Q: What does HSE06 ΔSCF on r2SCAN geometries give for Y on the Ge site in alpha-quartz GeO2 (charge -1, atom: Ge with 4 O at 1.70 to 1.78 Å, 3.4 Å from the defect) (remark: such values missed their lab check)?
A: The Ge 2p core-level shift (CLS) referenced to the ideal bulk crystal is -1.12 eV.

Q: What does r2SCAN ΔSCF give for In on Ge's site next to interstitial H in diamond-cubic Ge (Fd-3m) (at the measured lattice, charge 0, atom: Ge with 1 H at 1.57 Å and 3 Ge at 2.43 Å, 1.6 Å from the defect) (remark: such values missed their lab check; one k-point can split like atoms by about 0.3 eV)?
A: The Ge 2p core-level shift (CLS) referenced to the ideal bulk crystal is 0.25 eV, the initial-state contribution to the Ge 2p core-level shift relative to the perfect crystal is 0.19 eV and the screening contribution to the Ge 2p binding-energy shift with respect to the pristine crystal is 0.06 eV.

Q: What does HSE06 ΔSCF give for a Ge atom (bonded to 3 O at 1.76 Å and 1 Ge at 2.42 Å; 0.3 Å into the amorphous GeO2 from the interface) in a stack of GeO2/Ge(001) (remark: atoms' shifts narrowly missed their lab check; one small model of the interface; includes this model's interface dipole)?
A: The core-level shift (CLS) of Ge 2p from its mean binding energy at interior sites of the germanium layer is 1.34 eV.

Q: What does HSE06 ΔSCF give for a Ge atom (bonded to 4 Si at 2.39 to 2.53 Å; 2.3 Å from the defect's centre; 0.5 Å into the Si0.75Ge0.25 from the interface) at a Ge vacancy (charge 0; 2.1 Å into the Si0.75Ge0.25 from the interface) in a stack of Si0.75Ge0.25(001)/SiO2 heterostructure with the Si0.75Ge0.25 epitaxially strained to Si (remark: atoms' shifts narrowly missed their lab check; one small model of the interface; the alloy is an ordered stand-in)?
A: The Ge 2p CLS vs. the mean BE in the defect-free Si0.75Ge0.25 interior is -0.06 eV.

Q: What does r2SCAN ΔSCF give for B on Al's site next to Ge on Al's site in wurtzite AlN (P63mc) (charge -1, atom: Ge with 3 N at 2.00 to 2.05 Å, part of the defect) (remark: such values missed their lab check)?
A: The Ge 2p XPS chemical shift vs. Ge on the Al site (q = +1) is -2.63 eV, the initial-state contribution to the Ge 2p core-level shift relative to substitutional Ge on the Al site in charge state +1 is -2.38 eV and the core-hole screening contribution to the Ge 2p binding-energy shift with respect to substitutional Ge_Al with charge +1 is -0.25 eV.

Task: estimate the PBEsol ΔSCF on HSE06 geometries result for a Ge atom (bonded to 2 Si at 2.40 to 2.41 Å and 2 Ge at 2.43 to 2.44 Å; 3.9 Å from the defect's centre; 4.9 Å into the Si0.5Ge0.5 from the interface) at a Si vacancy (charge -1; spin moment 1 μB; 2.1 Å into the Si0.5Ge0.5 from the interface) in a stack of pseudomorphic Si0.5Ge0.5 layer on the Si(001) substrate (remark: atoms' shifts narrowly missed their lab check; one small model of the interface; the mean of any spin-split line).
Answer: Ge 2p CLS vs. the same atom with the defect absent -0.29 eV

Task: estimate the PBEsol ΔSCF on r2SCAN geometries result for the Ge-Be pair (Ge_Si–Be_Si) in 4H-SiC (P6_3mc) (4H polytype, charge -2, on the Si site with 4 C at 1.89 to 1.90 Å, atom: Ge with 4 C at 1.91 to 1.98 Å, part of the defect) (remark: such values missed their lab check).
Answer: Ge 2p XPS chemical shift vs. Ge on the Si site (q = 0) -0.95 eV

Q: What does r2SCAN ΔSCF on HSE06 geometries give for a Ge atom (bonded to 2 Si at 2.36 to 2.38 Å and 2 Ge at 2.42 to 2.43 Å; 3.3 Å from the defect's centre; 7.6 Å into the Si0.5Ge0.5 from the other interface) at interstitial H (charge +1; 8.3 Å into the Si0.5Ge0.5 from the interface) in a stack of Si0.5Ge0.5(001)/SiO2 heterostructure with the Si0.5Ge0.5 epitaxially strained to Si (remark: atoms' shifts narrowly missed their lab check; one small model of the interface; the alloy is an ordered stand-in)?
A: The Ge 2p CLS vs. the same atom with the defect absent is 0.38 eV.

Q: What does HSE06 ΔSCF give for a Ge atom (bonded to 3 Si at 2.40 to 2.48 Å; 2.0 Å from the defect's centre; 7.4 Å into the Si0.75Ge0.25 from the Si0.75Ge0.25/SiO2 interface at the channel's lower face) at a Si vacancy (charge -1; spin moment 1 μB; 7.3 Å into the Si0.75Ge0.25 from the Si0.75Ge0.25/SiO2 interface at the channel's upper face) in a stack of HfO2/SiO2 on (001) Si0.75Ge0.25 coherently strained to silicon (remark: atoms' shifts narrowly missed their lab check; one small model of the interface; the alloy is an ordered stand-in; the mean of any spin-split line)?
A: The Ge 2p CLS vs. the same atom with the defect absent is -0.95 eV.